Computed values

Crystal & Space group & System & Theory & Remark & Result \\
\hline
HfYB$_{4}$ & Pmmm & - & r²SCAN & - & cell volume per atom 10.9 A^3/atom \\
PbCdSn$_{2}$Sb$_{4}$ & I$\bar{4}$ & - & r²SCAN+rVV10 & - & near-Fermi-level density of states (DOS, window half-width ≈ 0.2 eV) 0.314 states/eV per atom \\
CaNiGe & P4/nmm & - & rSCAN & - & near-Fermi-level density of states (DOS, window half-width ≈ 0.2 eV) 0.684 states/eV per atom \\
SrMg$_{2}$InSn & I4mm & +1.8% [110]/[001] shear strain & PET-OMAD-S (machine-learned potential) & - & energy difference ΔE with respect to the unstrained lattice 0.768 meV per atom; τ$_{shear}$ 0.489 GPa \\
Hf$_{2}$TiAl & Fm$\bar{3}$m & - & LDA & - & near-Fermi-level density of states (DOS, window half-width ≈ 0.2 eV) 1.374 states/eV per atom; mean Fermi speed 2.157 10⁵ m/s; spin polarization near E$_{F}$ 16.48 %; largest on-site spin moment 0.563 Bohr magnetons \\
Mn6Mo2W & Fmmm & - & r²SCAN+rVV10 & doubtful: the cell and its end members may not have kept one structure & mixing energy relative to Mn$_{2}$Mo and Mn$_{2}$W in the I4/mmm structure 1.563 meV per atom \\
Sc$_{3}$PTe$_{2}$ & I4/mmm & constrained to the In$_{3}$PTe$_{2}$ lattice & PBEsol & - & avg. NN distance r$_{NN}$ 2.734 Å; mean distance d$_{avg}$ of the 6 nearest atoms from the Sc site 2.986 Å \\
Cs$_{2}$TiF$_{4}$Cl$_{2}$ & C2/m & - & HISS & without LO-TO splitting & highest optical phonon frequency at Γ 606 1/cm \\
CdInBiTe & R3m & - & PBEsol & - & cell volume per atom 36.2 A^3/atom \\
Sc$_{2}$GaAl$_{3}$ & R$\bar{3}$m & - & MACE-MPA-0 (machine-learned potential) & - & cell volume per atom 18.0 A^3/atom \\
Rb2InScS4 & P2/m & - & r²SCAN & without LO-TO splitting & highest optical phonon frequency at Γ 304 1/cm \\
cubic double perovskite Cs$_{2}$KInCl$_{6}$ & - & - & HSE06 & - & cell volume per atom 33.9 A^3/atom \\
strontium hexafluorozirconate (SrZrF$_{6}$) & Fm$\bar{3}$m & - & r²SCAN & - & lowest optical phonon frequency at Γ (imaginary shown as negative) 21.61 1/cm; ⟨ε$_{∞}$⟩ 1.840; long-wavelength refractive index n$_{∞}$ averaged over polarisation directions 1.356; optical birefringence (extraordinary minus ordinary) 0.000 \\
Mg6CuAl & Amm2 & - & LDA & - & formation energy from the elements 0.04 eV/atom \\
Zn$_{2}$SeTe & Pmn2$_{1}$ & - & LDA & - & effective mass of electrons 0.07 mₑ \\
Zn$_{2}$Sn$_{2}$AsBiSb$_{2}$ & C2 & - & HSE06 & - & cell volume per atom 30.7 A^3/atom \\